DFT-LDA gives a neutral Ag monovacancy (V_Ag) (site 2 of 3) in Ag₃AuIn₂Ni₆ in P3m1, No. 156 (36-atom supercell, referenced to the pure elements) (remark: doubtful: it includes the strain energy of another functional's geometry) a ΔEf of 1.9 eV.

HSE06 hybrid DFT gives neutral Cd on the Hg site (Cd_Hg) (site 2 of 2) in Cd₂Hg₃Te₅ in Cm, No. 8 (30-atom supercell, referenced to the pure elements) (remark: doubtful: it includes the strain energy of another functional's geometry) a ΔEf of -0.6 eV.

r2SCAN+SOC gives a neutral Mg monovacancy (V_Mg) in Cd₂HgMg₂Te₅ in C2, No. 5 (30-atom supercell, referenced to the pure elements) (remark: doubtful: it includes the strain energy of another functional's geometry) a ΔEf of 3.7 eV.

DFT (PBEsol) predicts that a neutral As-on-Se antisite in a sheet of AsSeCl (36-atom cell, from the pure elements) has a ΔEf of 1.2 eV.

DFT (PBEsol) gives a neutral C vacancy in Ti2VCN2 in I4/mmm (30-atom cell, from the pure elements) a ΔEf of 0.0 eV.

r2SCAN+rVV10 gives a neutral O interstitial in Ru3IrCu2Al6 in P4/mmm (48-atom cell, from the pure elements) a ΔEf of -2.2 eV.

MACE-MPA-0 (machine-learned potential) gives a neutral Ti monovacancy (V_Ti) (6-fold site) in Nb₃Si₄Ti₃ in Amm2, No. 38 (30-atom supercell, referenced to the pure elements) a ΔEf of 3.3 eV.

r2SCAN meta-GGA gives a neutral Nb vacancy (14-fold site) in TiNb2As in P1 (32-atom cell, from the pure elements) a ΔEf of 3.0 eV.

PET-OMat-S (machine-learned potential) gives a neutral Sn monovacancy (V_Sn) (site 2 of 3) in GeSn in P2₁, No. 4 (24-atom host supercell, Sn-rich regime) a ΔEf of 1.4 eV.

r2SCAN meta-GGA predicts that a neutral O interstitial (Oᵢ) in CGe₅Si₄Sn₂ in R3, No. 146 (24-atom supercell, referenced to the pure elements) has a ΔEf of -3.1 eV.

HSE06 hybrid DFT gives a neutral O monovacancy (V_O) (site 8 of 8) in Mo₃Na₂O₁₆Te₃ in C2, No. 5 (24-atom supercell, referenced to the pure elements) a ΔEf of 2.5 eV.

DFT (PBEsol) predicts that a neutral Cu vacancy in Ru2NiCu in P4/mmm (36-atom cell, from the pure elements) has a ΔEf of 1.6 eV.

HSE06 hybrid DFT predicts that neutral Ag on the Mg site (Ag_Mg) in Ag₂MgS₄Si in I4̄2m, No. 121 (32-atom supercell, referenced to the pure elements) (remark: doubtful: it includes the strain energy of another functional's geometry) has a ΔEf of 3.6 eV.

r2SCAN meta-GGA gives a neutral Y monovacancy (V_Y) in S₃Sr₂Y in P3̄m1, No. 164 (24-atom supercell, referenced to the pure elements) a ΔEf of 1.9 eV.

HSE06 hybrid DFT gives neutral Ru on the Ta site (Ru_Ta) in LaRu₃Ta₂ in P4/mmm, No. 123 (24-atom supercell, referenced to the pure elements) (remark: doubtful: it includes the strain energy of another functional's geometry) a ΔEf of 2.7 eV.

r2SCAN+rVV10 predicts that a neutral Ge self-interstitial (Geᵢ) in CoGe₂IrLa in I4̄m2, No. 119 (25-atom supercell, referenced to the pure elements) has a ΔEf of 3.2 eV.